Rb$_{2}$NaCmF$_{6}$ (I4/m, #87) | DFT-r2SCAN | nearest neighbours (Cm–F): 2.26 Å | nearest neighbours (Na–F): 2.28 Å | nearest neighbours (Rb–F): 2.89 Å